Simulation summary

Within r²SCAN, a Zn atom (neighbours O at 1.84, 1.87 and 1.96 Å; nearest metal Ga at 3.05 Å; 2.42 Å from the defect) at an O vacancy (charge +2; the missing O was bonded to 2 In and 1 Zn; nearest metals In at 1.9 Å, In at 2.3 Å, Zn at 2.4 Å, Ga at 3.4 Å and Ga at 3.5 Å) in amorphous InGaZnO4 (remark: such values missed their lab check; a learned potential made the glass; includes a lasting rearrangement of the glass) is found to have a ⁶⁷Zn quadrupole coupling C_Q (eQV_zz/h) of 52.0 MHz and an EFG tensor asymmetry of 0.39.
Within r2SCAN+rVV10, a cluster of 3 Fe atoms on the bare monoclinic HfO2(-111) surface (adsorption only, no surface reaction) (remark: this method missed its lab check) is found to have an energy of the heaped or upright form less the flat-lying form of 0.96 eV.
Within HISS, V_O + 2 F near the a-Al2O3/a-InGaZn4O7 interface (distance from interface 1 into the amorphous Al2O3: 0.2 Å) (remark: one site in one model; a nearby site is lower; a lower state of another sort isn't counted; not checked against measurements) is found to have a total binding energy with respect to 2 isolated F atoms (positive = stable), with the charge state held at +1 of 8.25 eV.
Within r²SCAN, interstitial La at the Frank partial of interstitial type in Si in Fd-3m (Burgers vector 1/3⟨111⟩, line along ⟨110⟩, fault plane (111), core structure: 5/7 ring, with every atom fourfold, one defect per 15.4 Å of line) is found to have a shortest interatomic distance from La in the bulk crystal (charge state +1) of 2.91 Å and a Löwdin charge of La in the bulk, charge state +1 of 0.60 e.
the reaction Ru(acac)2(CO)2* → Ru(CH3C(O)CHC(CH2)O)(acac)(CO)2* + H* on Ru(0001) precovered with 15.7 Si per nm² (1.59 nm² cell, acac: acetylacetonate) was studied in RPBE//rev-vdW-DF2 (remark: this method puts whole depositions too far uphill; an adsorbed state may be short-lived; the search may have missed a lower arrangement of the layer), where its reaction energy relative to isolated adsorbed species, without coadsorbate interactions equals -0.75 eV.
Within LAK on r2SCAN geometries, 3C-SiC (space group F-43m) doped with 1.8×10²¹ cm⁻³ Ge occupying 3.7% of the C sites (regularly spaced neutral dopants, constrained to the pristine r2SCAN cell, no SO coupling) (remark: not checked against measurements) is found to have a CBM shift upon doping, with host-core alignment of -0.052 eV, a spectral weight retained by the conduction band edge of 97 % and a Ge share of the CB edge of 3.3 %.
Within HSE06-D3(BJ) on r2SCAN+rVV10 geometries, an R-type MoS2 homobilayer midway between the AbA BcB and AbA CaC registries (vertical pressure P_z = 0.5 GPa, site labels in bottom-up order, uppercase anions) (remark: not checked against measurements; sensitive to the layer spacing, which this method didn't relax) is found to have a relative stacking enthalpy (AbA BcB set to zero) of 27.22 meV per unit cell.
the surface reaction CH3NC* + O* ⟶ CH2NC* + OH* on the Mo(111) slab was studied in rev-vdW-DF2, where its transition-state C–H bond length for the bond being broken equals 1.41 Å, its r(H···O) of the newly forming bond in the transition structure equals 1.24 Å, its magnitude of the TS imaginary frequency with the slab atoms held fixed equals 1389 1/cm, its transition-state net Bader charge of the adsorbate equals -2.28 e and its ZPE correction to E_a,fwd equals -0.14 eV.
An O atom (bonded to 3 In and 1 Zn; 3.30 Å from the defect) at an O vacancy (charge 0; the missing O was bonded to 2 In and 2 Ga; nearest metals In at 1.9 Å, Ga at 2.2 Å, In at 2.3 Å, Ga at 2.4 Å and In at 2.9 Å) in In-Ga-Zn oxide (amorphous, 3:2:1 metal atomic ratio) was studied in r²SCAN (remark: such values missed their lab check; a learned potential made the glass), where its nuclear quadrupole coupling constant C_Q of ¹⁷O equals -2.40 MHz and its EFG tensor asymmetry equals 0.15.
Within r²SCAN, germanium in Fd-3m, cubic (under [100] uniaxial compressive stress) is found to have a small-strain Young's modulus of 102 GPa.
Within harmonic transition-state theory on r2SCAN+rVV10//rev-vdW-DF2, transfer of the cyclic CCHCHCHCH ligand from adsorbed Ir(cyclo[CCHCHCHCH])(CO)2 to the Ir(211) surface, giving Ir(CO)2* and cyclo[CCHCHCHCH]* (remark: the same calculation in rev-vdW-DF2 missed its lab check on barriers; no saddle, and the path may rise further) is found to have a log₁₀ of the forward rate constant k_f (s⁻¹) at 200 °C of 7.5, a log₁₀ of the forward rate constant k_f (s⁻¹) at 300 °C of 8.3, a log₁₀ of the forward rate constant k_f (s⁻¹) at 400 °C of 9.0 and a log₁₀(k_−1/s⁻¹), reverse step, per site with θ = 1 for each reacting adsorbate, T = 300 °C of 7.4.
The reaction Ru(tmm)(CO)3 → Ru(tmm)(CO)2* + CO (Ru(tmm)(CO)3 = tricarbonyl(trimethylenemethane)ruthenium) on Si3N4 (amorphous, 4.3 F and 4.3 NH per nm² of surface) (surface cell area 1.16 nm², p = 10 Pa) was studied in transition-state theory on rev-vdW-DF2//r2SCAN+rVV10 (remark: this method missed its lab check on sticking probabilities; its edge-sharing tetrahedra may be unusually reactive; one patch of a glass that a learned potential made; the slab has a lower form; with estimated vibrations), where its log10 of the net rate per site in s⁻¹ at 150 °C, for this reaction in the absence of competing ones equals -16.3, its log10 of the net rate per site in s⁻¹ at 250 °C, for this reaction in the absence of competing ones equals -13.1, its log10 of the net rate per site in s⁻¹ at 350 °C, for this reaction in the absence of competing ones equals -11.0 and its log10 of the net rate per site in s⁻¹ at 450 °C, for this reaction in the absence of competing ones equals -9.4.
Ta(NH2)I* + H* → Ta(NH2)* + HI* on the N-terminated ε-TaN(10-11) surface was studied in RPBE//rev-vdW-DF2 (remark: this method puts whole depositions too far uphill), where its reaction energy relative to isolated adsorbed species, without coadsorbate interactions equals 2.73 eV.
polar orthorhombic (Pca21) HfO2 with Mg on 3.12% of the cation sites and compensating vacancies on 1.56% of the O sites (clamped to the polar phase's (111) plane at -3% biaxial strain, in its own lowest orientation, one quasi-random Hf31MgO63 cell) was studied in r2SCAN+rVV10, where its average Bader charge per Mg atom equals 1.76 e, its average Bader charge per Hf atom equals 2.72 e and its average Bader charge per O atom equals -1.37 e.
Within r²SCAN, the palladium tin silicide Pd5SnSi in P4/mmm, tetragonal (at the r2SCAN equilibrium geometry) is found to have an average Fermi velocity of 7.48 ×10⁵ m/s.
one Ir atom on free-standing monolayer h-BN with a four-atom hole (one N and its three neighbours) (where it lands, in a periodic sheet of 68 atoms) was studied in r2SCAN+rVV10, where its E_HOMO − E_vac (atom side) equals -6.01 eV and its E_LUMO − E_vac (atom side) equals -5.46 eV.